{"formula": "A15 Fe", "xc": "r2SCAN+rVV10", "electronic DOS in a window of about ±0.2 eV centered on the Fermi energy [states/eV per atom]": 0.766, "electron spin polarization in an energy window around E_F [%]": -67.77, "maximum spin magnetic moment on a single atom [Bohr magnetons]": 2.821, "measured": "Fe (γ (fcc), Fm-3m): ordered moment = 0.7 μB (for Fe, approximate, metastable γ-Fe at low temperature)"}